DFT results

formula	system	theory	remark	result
orthorhombic Pca2_1 HfO2 with Y and Sc on 6.25% and 6.25% of the cation sites and compensating V_O on 3.12% of the O sites	zero external stress, one Hf28Y2Sc2O62 SQS supercell, one domain, index 1 for the long axis and 3 for the polar axis, pointing along P relative to fluorite	r2SCAN meta-GGA	not checked against measurements	C11 361 GPa; C22 383 GPa; C33 393 GPa; C23 129 GPa; C13 113 GPa; C12 141 GPa
wurtzite-type AlN with gallium substituted on 16.7% and gadolinium on 16.7% of the cation sites	fully relaxed, single Al32Ga8Gd8N48 SQS, single domain	HSE06 hybrid DFT	not checked against measurements	C11 302 GPa; C12 134 GPa; C13 113 GPa; C33 300 GPa; C44 88 GPa
wurtzite-type GaN with beryllium substituted on 8.33% and titanium on 8.33% of the cation sites	fully relaxed, single Ga40Be4Ti4N48 SQS, single domain	r2SCAN meta-GGA	not checked against measurements	C11 344 GPa; C12 131 GPa; C13 102 GPa; C33 365 GPa; C44 92 GPa
polar o-phase (Pca21) Hf0.75Zr0.25O2 containing uncompensated O vacancies at a site concentration of 1.56%	zero external stress, one Hf24Zr8O63 SQS supercell, one domain, index 1 for the long axis and 3 for the polar axis, pointing along P relative to fluorite	r2SCAN+rVV10	not checked against measurements	C11 398 GPa; C22 403 GPa; C33 382 GPa; C23 129 GPa; C13 117 GPa; C12 156 GPa
polar orthorhombic (Pca21) ZrO2 with Ba on 3.12% of the cation sites and Ta on 6.25% of the cation sites	stress-free, one quasi-random Zr29Ta2BaO64 cell, single domain, axis 1 the long one and 3 along the polarization as counted from fluorite	DFT-LDA	not checked against measurements	C11 376 GPa; C22 373 GPa; C33 340 GPa; C23 127 GPa; C13 119 GPa; C12 158 GPa
wurtzite-type AlN with boron substituted on 4.17% and gadolinium on 4.17% of the cation sites	fully relaxed, single Al44B2Gd2N48 SQS, single domain	r2SCAN meta-GGA	not checked against measurements	C11 379 GPa; C12 137 GPa; C13 112 GPa; C33 367 GPa; C44 113 GPa
Sr-doped polar orthorhombic ZrO2 (Pca2₁) with Sr on 3.12% of cation sites and charge-compensating vacancies on 1.56% of O sites	zero external stress, one Zr31SrO63 SQS supercell, one domain, index 1 for the long axis and 3 for the polar axis, pointing along P relative to fluorite	DFT (PBEsol)	not checked against measurements	C11 348 GPa; C22 352 GPa; C33 349 GPa; C23 119 GPa; C13 110 GPa; C12 139 GPa
wurtzite-type GaN with beryllium substituted on 25% and tin on 25% of the cation sites	fully relaxed, single Ga24Be12Sn12N48 SQS, single domain	HSE06 hybrid DFT	not checked against measurements	C11 313 GPa; C12 110 GPa; C13 98 GPa; C33 334 GPa; C44 91 GPa